Simulation summary

Calculations on Ga5AlSb3As3 (P3m1) with MACE-MPA-0 (machine-learned potential) yield a bulk modulus of 52 GPa.